Relaxed structures from a DFT study of these cases:
- solid C12H28GeN2S2Te (SMILES CN(C)CC(C)(C)[S][Ge]1([Te-])[S]C(C)(C)C[N+]1(C)C); molecular crystal
- gaseous C12H28GeN2S2Te (SMILES CN(C)CC(C)(C)[S][Ge]1([Te-])[S]C(C)(C)C[N+]1(C)C)

They can include metastable forms, forms that only their symmetry keeps from distorting, and reference structures, such as a clean host or a free molecule. Many lattices were held, and may come from another functional.

The crystal (C12H28GeN2S2Te), relaxed in rev-vdW-DF2 with the lattice free:
{"group": "P2_1/c", "cell": {"a": 7.819, "b": 19.292, "c": 12.482, "beta": 109.16}, "sites": [["C", "4e", 0.0042, 0.7486, 0.0561], ["C", "4e", 0.0073, 0.01, 0.8191], ["C", "4e", 0.0498, 0.2062, 0.6408], ["C", "4e", 0.0689, 0.0516, 0.3587], ["C", "4e", 0.0995, 0.2373, 0.0695], ["C", "4e", 0.2898, 0.5259, 0.8271], ["C", "4e", 0.3068, 0.2385, 0.0963], ["C", "4e", 0.3266, 0.1423, 0.9701], ["C", "4e", 0.3274, 0.6232, 0.6982], ["C", "4e", 0.3983, 0.5528, 0.7513], ["C", "4e", 0.4028, 0.0599, 0.6744], ["C", "4e", 0.4098, 0.6786, 0.3775], ["Ge", "4e", 0.2999, 0.1049, 0.2056], ["H", "4e", 0.017, 0.0094, 0.3999], ["H", "4e", 0.0195, 0.2119, 0.8871], ["H", "4e", 0.0392, 0.1982, 0.4197], ["H", "4e", 0.0394, 0.524, 0.6098], ["H", "4e", 0.0424, 0.5876, 0.1823], ["H", "4e", 0.0547, 0.0569, 0.7861], ["H", "4e", 0.0892, 0.1548, 0.6174], ["H", "4e", 0.0975, 0.7055, 0.8754], ["H", "4e", 0.1192, 0.2151, 0.7319], ["H", "4e", 0.1213, 0.5264, 0.3497], ["H", "4e", 0.151, 0.7456, 0.0711], ["H", "4e", 0.1781, 0.0796, 0.4227], ["H", "4e", 0.1843, 0.1267, 0.9485], ["H", "4e", 0.1871, 0.6205, 0.6406], ["H", "4e", 0.2363, 0.5711, 0.8611], ["H", "4e", 0.3223, 0.0811, 0.7245], ["H", "4e", 0.3346, 0.6609, 0.7662], ["H", "4e", 0.3399, 0.2234, 0.5395], ["H", "4e", 0.3417, 0.1818, 0.9095], ["H", "4e", 0.3466, 0.0091, 0.6397], ["H", "4e", 0.3493, 0.6272, 0.3782], ["H", "4e", 0.3598, 0.6997, 0.2909], ["H", "4e", 0.3723, 0.2451, 0.6851], ["H", "4e", 0.3727, 0.7131, 0.4371], ["H", "4e", 0.3824, 0.0022, 0.4], ["H", "4e", 0.3926, 0.0955, 0.6031], ["H", "4e", 0.4085, 0.0965, 0.9667], ["H", "4e", 0.4106, 0.6435, 0.6491], ["N", "4e", 0.141, 0.0228, 0.2726], ["N", "4e", 0.391, 0.171, 0.0865], ["S", "4e", 0.0257, 0.152, 0.1091], ["S", "4e", 0.385, 0.0078, 0.1324], ["Te", "4e", 0.497, 0.6523, 0.1083]]}

A free molecule (12 C, 1 Ge, 28 H, 2 N, 2 S and 1 Te atoms), relaxed in rev-vdW-DF2:
46
pbc="F F F"
H 0.621 -2.964 1.667
H 1.167 -1.64 2.734
H 2.367 -2.835 2.122
H 3.703 -0.926 1.089
H 2.764 0.326 0.192
H 2.489 0.084 1.94
H 1.425 -1.974 -3.9
H 0.344 -2.681 -2.662
H 1.972 -3.375 -2.938
H 4.021 -1.992 -2.39
H 3.887 -0.434 -1.528
H 3.38 -0.557 -3.228
H -2.09 1.13 3.936
H -2.575 -0.149 2.782
H -3.619 1.286 3.026
H -2.778 3.569 2.323
H -1.269 3.755 1.387
H -1.199 3.323 3.111
H 1.167 -2.999 -0.511
H 2.933 -2.748 -0.345
H -3.093 -0.171 -1.534
H -1.978 0.61 -2.691
H -3.395 1.531 -2.067
H -1.811 3.325 -1.191
H -0.581 2.336 -2.042
H -0.338 2.751 -0.323
H -3.165 0.465 0.618
H -3.342 2.23 0.367
Te -1.858 -2.356 0.1
S 0.969 0.066 -1.8
S -0.088 1.05 1.753
N 1.665 -1.408 0.703
C 1.447 -2.271 1.88
C 2.723 -0.421 0.994
C 1.389 -2.437 -2.903
C 3.401 -1.088 -2.265
C -2.572 0.935 2.966
C -1.76 3.17 2.176
C 1.959 -2.234 -0.483
C 1.98 -1.492 -1.848
C -1.837 1.674 1.84
C -2.622 0.781 -1.817
C -1.088 2.496 -1.082
C -2.609 1.41 0.518
N -1.786 1.255 -0.697
Ge -0.319 -0.405 0.017
